Simulation summary

r2SCAN with a full core hole run on a-InGaZnO4 obtained at a quenching rate of 270 K ps⁻¹, O atom (of those within 4 Å) whose 1s level changes most at an O vacancy (charge 0) (remark: such values missed their lab check; a learned potential made the glass; some sites aren't minima in HSE06; some sites include a lasting rearrangement of the glass) finished: O K-edge XAS leading-edge position at a cross section of 0.25 Mb, averaged across 16 absorbing sites, with 1 eV broadening and energies calibrated to the measured ZnO peak = 531.71 eV, O K-edge XANES onset energy (minimum across 16 sites, 0.25 Mb cross-section criterion, 1 eV broadening, energy scale aligned with the measured ZnO peak) = 530.94 eV, upper end of the range of oxygen K-edge onsets across 16 sites (defined at 0.25 Mb, 1 eV spectral broadening, energy axis calibrated with the measured ZnO peak) = 532.40 eV, standard deviation (1σ) of the O K-edge absorption onset over 16 sites = 0.47 eV, site-averaged O K-edge XANES centroid (16 sites, range 528–548 eV, broadening 1 eV, aligned to the experimental ZnO peak) = 538.52 eV, normalized first moment of the O K-edge XAS over 528–548 eV (1 eV broadening, energy axis aligned to the experimental ZnO peak, lowest of 16 sites) = 538.17 eV